{"formula": "GaNbSe2Te2", "sg": "P-6m2", "xc": "r2SCAN+D3(BJ)", "mean density of states in a window of roughly ±0.2 eV centred on E_F [states/eV per atom]": 1.096}
{"formula": "PtZnGe2", "sg": "P-3m1", "case": "on the lattice of PtZnSn2", "xc": "PBE", "mean density of states in a window of roughly ±0.2 eV centred on E_F [states/eV per atom]": 0.484, "average Fermi velocity [10⁵ m/s]": 6.353}
{"formula": "BaMg2Pb2", "sg": "P4/nmm", "case": "+0.75% biaxial strain in the (001) plane", "xc": "PBEsol", "remark": "doubtful", "mean density of states in a window of roughly ±0.2 eV centred on E_F [states/eV per atom]": 0.260}
{"formula": "MoSeTe", "case": "2D sheet", "xc": "WC", "remark": "doubtful", "mean density of states in a window of roughly ±0.2 eV centred on E_F [states/eV per atom]": 0.220}